First-principles data

DD-r2SCAN predicts that a Hfᵢ center in monoclinic HfO₂ (P2₁/c) (lowest-energy configuration for each charge state) (remark: the supercell may bias an open shell's anisotropy; not checked against measurements) has a gradient of formation energy against tensile biaxial strain, (001) plane, charge +3, p-type limit (EF at VBM) of -222 meV/% and a strain derivative of the defect formation energy under uniaxial tension along [100], charge state +3, Fermi level at the VBM of -26 meV/%.
hybrid DFT (HSE06) predicts that a Li_Mg center in MgO (lowest-energy configuration for each charge state) (remark: the supercell may bias an open shell's anisotropy; not checked against measurements) has a gradient of formation energy against tensile biaxial strain, (001) plane, charge +1, p-type limit (EF at VBM) of -23 meV/%, a dE_f/dε for uniaxial stress ∥ [110] (ε > 0 in tension, q = +1, EF = E_VBM, min. over orientations) of -31 meV/% and a formation energy change per unit tensile strain under [110] uniaxial stress, highest value over orientations, q = +1, EF at the valence band maximum of 9 meV/%.
hybrid DFT (HSE06) predicts that a Feᵢ center in alpha-quartz SiO₂ (lowest-energy configuration for each charge state) (remark: the supercell may bias an open shell's anisotropy; not checked against measurements) has a gradient of formation energy against tensile biaxial strain, (001) plane, charge +1, p-type limit (EF at VBM) of -55 meV/%, a dE_f/dε for uniaxial stress ∥ [100] (ε > 0 in tension, q = +1, EF = E_VBM, min. over orientations) of -43 meV/% and a formation energy change per unit tensile strain under [100] uniaxial stress, highest value over orientations, q = +1, EF at the valence band maximum of -17 meV/%.
HSEsol predicts that Vac_Ga-W_In in InGaZnO₄ (P2/m) (cation-ordered phase, lowest-total-energy configuration at each defect charge) (remark: the supercell may bias an open shell's anisotropy; not checked against measurements) has a gradient of formation energy against tensile biaxial strain, (001) plane, charge +1, p-type limit (EF at VBM) of 26 meV/% and a strain derivative of the defect formation energy under uniaxial tension along [100], charge state +1, Fermi level at the VBM of 3 meV/%.
DD-r2SCAN predicts that O on F's site next to a vacancy of Ca in CaF2 (Fm-3m) (in its lowest form at each charge) (remark: the supercell may bias an open shell's anisotropy; not checked against measurements) has a minimum dE_f/dε over defect orientations for biaxial tensile strain in the (001) plane, q = -2, EF at the VBM of -165 meV/%, a max. slope of formation energy vs. (001) biaxial tensile strain across orientational variants of the defect, q = -2, EF = VBM of -165 meV/%, a dE_f/dε for uniaxial stress ∥ [110] (ε > 0 in tension, q = -2, EF = E_VBM, min. over orientations) of -47 meV/% and a formation energy change per unit tensile strain under [110] uniaxial stress, highest value over orientations, q = -2, EF at the valence band maximum of -45 meV/%.
DFT (r2SCAN) predicts that vanadium (V, which isn't a vacancy) on In's site in bixbyite In2O3 (Ia-3) (in its lowest form at each charge) (remark: the supercell may bias an open shell's anisotropy; not checked against measurements) has a minimum dE_f/dε over defect orientations for biaxial tensile strain in the (001) plane, q = +1, EF at the VBM of 73 meV/%, a max. slope of formation energy vs. (001) biaxial tensile strain across orientational variants of the defect, q = +1, EF = VBM of 99 meV/%, a dE_f/dε for uniaxial stress ∥ [110] (ε > 0 in tension, q = +1, EF = E_VBM, min. over orientations) of 13 meV/% and a formation energy change per unit tensile strain under [110] uniaxial stress, highest value over orientations, q = +1, EF at the valence band maximum of 36 meV/%.
DFT (r2SCAN) predicts that Hᵢ-Li_Ga in beta-Ga₂O₃ (C2/m) (lowest-energy configuration for each charge state) (remark: the supercell may bias an open shell's anisotropy; not checked against measurements) has a biaxial strain coefficient of the formation energy, (001) plane, tensile strain positive, charge state q = 0 of -97 meV/% and a formation energy change per unit tensile strain under [100] uniaxial stress, defect charge 0 of -66 meV/%.
HSEsol gives a Na_Al center in α-Al₂O₃ (R3̄c) (lowest-energy configuration for each charge state) (remark: the supercell may bias an open shell's anisotropy; not checked against measurements) a biaxial strain coefficient of the formation energy, (001) plane, tensile strain positive, charge state q = 0 of -206 meV/%, a strain derivative of the defect formation energy for uniaxial stress along [100] (tensile strain positive), charge state 0, minimum over defect orientations of -89 meV/% and a dE_f/dε for uniaxial stress ∥ [100] (ε > 0 in tension, q = 0, max. over orientations) of -43 meV/%.
DFT (r2SCAN) gives a Cu_Al center in rhombohedral LaAlO₃ (lowest-energy configuration for each charge state) (remark: rough, as the host's stress is far from linear; the supercell may bias an open shell's anisotropy; not checked against measurements) a gradient of formation energy against tensile biaxial strain, (001) plane, charge -1, p-type limit (EF at VBM) of -172 meV/%, a dE_f/dε for uniaxial stress ∥ [100] (ε > 0 in tension, q = -1, EF = E_VBM, min. over orientations) of -49 meV/% and a formation energy change per unit tensile strain under [100] uniaxial stress, highest value over orientations, q = -1, EF at the valence band maximum of -33 meV/%.
DFT (r2SCAN) predicts that a Fe_Zr center in monoclinic ZrO₂ (P2₁/c) (lowest-energy configuration for each charge state) (remark: the supercell may bias an open shell's anisotropy; not checked against measurements) has a gradient of formation energy against tensile biaxial strain, (001) plane, charge -2, p-type limit (EF at VBM) of -64 meV/% and a strain derivative of the defect formation energy under uniaxial tension along [100], charge state -2, Fermi level at the VBM of -89 meV/%.
DD-r2SCAN gives an Al_Sn center in rutile SnO₂ (lowest-energy configuration for each charge state) (remark: the supercell may bias an open shell's anisotropy; not checked against measurements) a biaxial strain coefficient of the formation energy, (001) plane, tensile strain positive, charge state q = 0 of 78 meV/% and a formation energy change per unit tensile strain under [100] uniaxial stress, defect charge 0 of 16 meV/%.
DFT (r2SCAN) predicts that a vacancy of O next to interstitial H in Si2N2O (Cmc21) (in its lowest form at each charge) (remark: the supercell may bias an open shell's anisotropy; not checked against measurements) has a gradient of formation energy against tensile biaxial strain, (001) plane, charge -2, p-type limit (EF at VBM) of 11 meV/% and a strain derivative of the defect formation energy under uniaxial tension along [100], charge state -2, Fermi level at the VBM of 19 meV/%.
DFT (r2SCAN) predicts that Cu on Hf's site in HfSiO4 (I41/amd) (in its lowest form at each charge) (remark: the supercell may bias an open shell's anisotropy; not checked against measurements) has a gradient of formation energy against tensile biaxial strain, (001) plane, charge -2, p-type limit (EF at VBM) of 90 meV/%, a dE_f/dε for uniaxial stress ∥ [100] (ε > 0 in tension, q = -2, EF = E_VBM, min. over orientations) of 28 meV/% and a formation energy change per unit tensile strain under [100] uniaxial stress, highest value over orientations, q = -2, EF at the valence band maximum of 58 meV/%.
DD-r2SCAN gives Hᵢ-Ti_Hf in ordered Hf₀.₅Zr₀.₅O₂ (Pc) (ordered alloy, ground-state structure in each charge state) (remark: the supercell may bias an open shell's anisotropy; not checked against measurements) a biaxial strain coefficient of the formation energy, (001) plane, tensile strain positive, charge state q = 0 of 28 meV/% and a formation energy change per unit tensile strain under [100] uniaxial stress, defect charge 0 of 8 meV/%.
HSEsol gives Y on Zr's site in ZrSiO4 (I41/amd) (in its lowest form at each charge) (remark: the supercell may bias an open shell's anisotropy; not checked against measurements) a biaxial strain coefficient of the formation energy, (001) plane, tensile strain positive, charge state q = 0 of -140 meV/%, a strain derivative of the defect formation energy for uniaxial stress along [100] (tensile strain positive), charge state 0, minimum over defect orientations of -73 meV/% and a dE_f/dε for uniaxial stress ∥ [100] (ε > 0 in tension, q = 0, max. over orientations) of -59 meV/%.
DFT (r2SCAN) predicts that Hᵢ-N_Ge in Ge (lowest-energy configuration for each charge state) (remark: unreliable, as a carrier is only weakly bound) has a gradient of formation energy against tensile biaxial strain, (001) plane, charge -1, p-type limit (EF at VBM) of 28 meV/%, a dE_f/dε for uniaxial stress ∥ [110] (ε > 0 in tension, q = -1, EF = E_VBM, min. over orientations) of -19 meV/% and a formation energy change per unit tensile strain under [110] uniaxial stress, highest value over orientations, q = -1, EF at the valence band maximum of 46 meV/%.
hybrid DFT (HSE06) gives a C_La center in hexagonal La₂O₃ (P3̄m1) (lowest-energy configuration for each charge state) (remark: the same atoms are lower as another defect; the supercell may bias an open shell's anisotropy; not checked against measurements) a gradient of formation energy against tensile biaxial strain, (001) plane, charge -3, p-type limit (EF at VBM) of -231 meV/%, a dE_f/dε for uniaxial stress ∥ [100] (ε > 0 in tension, q = -3, EF = E_VBM, min. over orientations) of -84 meV/% and a formation energy change per unit tensile strain under [100] uniaxial stress, highest value over orientations, q = -3, EF at the valence band maximum of -6 meV/%.
DFT (r2SCAN) gives a W_Ge center in rutile GeO₂ (lowest-energy configuration for each charge state) (remark: the supercell may bias an open shell's anisotropy; not checked against measurements) a gradient of formation energy against tensile biaxial strain, (001) plane, charge +1, p-type limit (EF at VBM) of -51 meV/% and a strain derivative of the defect formation energy under uniaxial tension along [100], charge state +1, Fermi level at the VBM of -14 meV/%.
hybrid DFT (HSE06) gives an Ir_Si center in β-Si₃N₄ (P6₃/m) (lowest-energy configuration for each charge state) (remark: the spin is unsure; the supercell may bias an open shell's anisotropy; not checked against measurements) a gradient of formation energy against tensile biaxial strain, (001) plane, charge -1, p-type limit (EF at VBM) of -151 meV/%, a dE_f/dε for uniaxial stress ∥ [100] (ε > 0 in tension, q = -1, EF = E_VBM, min. over orientations) of -193 meV/% and a formation energy change per unit tensile strain under [100] uniaxial stress, highest value over orientations, q = -1, EF at the valence band maximum of 45 meV/%.